Crystal  Symmetry  Case  Functional  Remark  Substitution energy [eV]
Sc5Ge3  P6_3/mcm, hexagonal  Ta-on-Ge substitution, 1 in 12  MACE-MPA-0 (machine-learned potential)  -  3.81
Cs2SnSb2  C2/c, monoclinic  Si-on-Sb substitution, 1 in 12  PBEsol  -  1.50
Ga2AlAsSe3  Cm  Ge substituting for Al, 1 in 6  TM  doubtful: it includes the strain energy of another functional's geometry  2.05
stibnite (antimony sulfide)  -  Pt-on-Sb substitution (3-fold site), 1 in 16  PBEsol  doubtful: it includes the strain energy of another functional's geometry  0.81
La6Ir2PtNi  R3, rhombohedral  Au-on-Pt substitution, 1 in 4  MS-B86bl  doubtful: it includes the strain energy of another functional's geometry  0.75
Ti3Nb2VN6  Pmm2, orthorhombic  Bi-on-Nb substitution (site 1 of 2), 1 in 8  PBEsol  -  7.22
SrPt3Si2  P6/mmm, hexagonal  Sn-on-Si substitution, 1 in 12  PBEsol  -  0.78
In2S  R-3m  Cd substituting for In (3-fold site), 1 in 16  MS0  doubtful: it includes the strain energy of another functional's geometry  -0.16
silver tricyanomethanide  Ima2, orthorhombic  Pt-on-Ag substitution, 1 in 6  MACE-MPA-0+D3(BJ) (machine-learned potential)  -  1.39
Y2Ir3GaSi4  P-4m2, tetragonal  Cd-on-Ga substitution, 1 in 4  LDA  doubtful: it includes the strain energy of another functional's geometry  0.60
Nb3Au2  I4/mmm, tetragonal  Mo-on-Au substitution, 1 in 10  SCAN  doubtful: it includes the strain energy of another functional's geometry  1.63
LuAgSn  P31m, trigonal  Bi-on-Sn substitution (next to 3 Ag and 6 Lu), 1 in 9  r2SCAN+SOC  doubtful: it includes the strain energy of another functional's geometry  0.59
Sr2NiTaO6  I4/m, tetragonal  La-on-Sr substitution, 1 in 8  HSE06  doubtful: it includes the strain energy of another functional's geometry  -3.88
Ti3AlC  C2/m, monoclinic  Au-on-Ti substitution, 1 in 21  vdW-DF-cx  doubtful: it includes the strain energy of another functional's geometry  2.16
NiCu6Al  P4/mmm, tetragonal  Au-on-Cu substitution (next to 2 Al, 8 Cu and 2 Ni), 1 in 24  HSE06  doubtful: it includes the strain energy of another functional's geometry  -0.15
Ta2PdSe6  C2/m, monoclinic  Cl-on-Se substitution (site 3 of 3), 1 in 30  optB88-vdW  doubtful: it includes the strain energy of another functional's geometry  -0.80
Ti2Nb4CN5  P1, triclinic  B-on-N substitution (site 1 of 5), 1 in 15  r2SCAN  -  1.56
Y6RuIn2  P31m  Sn substituting for In, 1 in 6  MACE-MPA-0 (machine-learned potential)  -  -0.74
SrLa2HfO6  R3, rhombohedral  P-on-O substitution (next to 1 Hf, 2 La and 1 Sr), 1 in 18  PBEsol  -  6.43
BaTl2S2  R-3m  Zn substituting for Tl, 1 in 14  LDA  doubtful: it includes the strain energy of another functional's geometry  1.16
Ru2NiCu  P4/mmm, tetragonal  Li-on-Cu substitution, 1 in 9  HSE06  doubtful: it includes the strain energy of another functional's geometry  -0.22
NaRuBi2O6  R3  N substituting for O (3-fold site), 1 in 18  HSE06  doubtful: it includes the strain energy of another functional's geometry  2.68
Ba10Bi4O3  I4/mmm  Pb substituting for Bi (9-fold site), 1 in 8  r2SCAN+SOC  doubtful: it includes the strain energy of another functional's geometry  0.51
W2RuNi  P4/mmm  Cu substituting for Ru, 1 in 8  MACE-MPA-0 (machine-learned potential)  -  0.86
ZrCo2Zn  P4/mmm, tetragonal  Cd-on-Zn substitution, 1 in 8  PBEsol  -  0.78
Ru3Pt  P6_3/mmc, hexagonal  Ag-on-Ru substitution, 1 in 18  r2SCAN+SOC  doubtful: it includes the strain energy of another functional's geometry  1.30
C15 NbCr2  Fd-3m  Au substituting for Nb, 1 in 8  rev-vdW-DF2  doubtful: it includes the strain energy of another functional's geometry  0.38
CoPtNiAl  Cm, monoclinic  Fe-on-Al substitution, 1 in 9  PET-OMat-S (machine-learned potential)  -  0.60
Ca5Ga2Al  Fmmm  In substituting for Ga, 1 in 8  LDA  doubtful: it includes the strain energy of another functional's geometry  0.07
YSc7  Fm-3m, cubic  La-on-Y substitution, 1 in 4  PBEsol  -  0.04
InAlSb2  R3m, rhombohedral  Zn-on-Al substitution (site 2 of 2), 1 in 8  r2SCAN+rVV10  -  0.57
HfTi2NbN4  P4mm  B substituting for N (next to 1 Hf, 4 Nb and 1 Ti), 1 in 16  PET-OMAD-S (machine-learned potential)  -  1.26